r²SCAN+rVV10 run on tetragonal CuInSe2(110) covered by cubic CsPbCl3(110) finished: work of separation = 0.366 J/m², shortest distance across = 2.48 Å, interface dipole = -0.964 eV
r²SCAN+rVV10 run on 2L-ReSeS (remark: this method failed a lab check: work of separation) finished: work of separation = 0.316 J/m²
HSE06 with r²SCAN's spin-orbit shift run on bilayer with HfS3 on top of HfSeS finished: calculated lower sheet's gap = 1.41 eV, calculated upper sheet's gap = 1.94 eV
r²SCAN run on 4H-SiC channel with a Ho0.7Si0.3O1.65 dielectric (remark: a learned potential made the glass) finished: insulator density = 6.82 g/cm³, insulator's optical permittivity = 3.33
r²SCAN+rVV10 with HSE06 band edges run on trigonal Ge2Sb2Te5(0001)/thortveitite-type In2Si2O7(010) heterojunction finished: valence offset (film less substrate) = 2.38 eV, conduction offset (film less substrate) = -2.06 eV
r²SCAN+rVV10 with HSE06 band edges run on Cmc21 Cs2Se3(010) on F-43m GaAs(100) finished: valence offset (film less substrate) = -0.838 eV, conduction offset (film less substrate) = -0.506 eV
r²SCAN+rVV10 run on cubic Ge(110) covered by tetragonal CuInS2(101), coincidence cell 2 finished: work of separation = 1.16 J/m², shortest distance across = 2.31 Å, interface dipole = 0.382 eV
r²SCAN+rVV10 with HSE06 band edges run on hexagonal CuAlO2(10-10)/cubic InP(100) heterojunction finished: valence offset (film less substrate) = -0.770 eV, conduction offset (film less substrate) = 1.35 eV
r²SCAN+rVV10 run on triclinic Te3SeO8(001) covered by rhombohedral RbNdSe2(10-14) finished: work of separation = 0.306 J/m², shortest distance across = 2.60 Å, interface dipole = 0.0520 eV
r²SCAN+rVV10 run on 1T-NbTe2, without spin polarization finished: density = 7.07 g/cm³, cohesive energy = 4.40 eV/atom, states at Fermi level = 0.657 per eV per atom; vs experimental value: NbTe2 (C2/m): density = 7.6 g/cm³
r²SCAN+rVV10 run on P4/nmm Ba2OTe(001) on F-43m InP(110) finished: work of separation = 0.362 J/m², shortest distance across = 2.98 Å, interface dipole = -1.36 eV
r²SCAN+rVV10 run on R-3m RbSmO2(0001) on I-42d CuGaS2(101), fit 2 finished: work of separation = 0.200 J/m², shortest distance across = 3.26 Å, interface dipole = -2.22 eV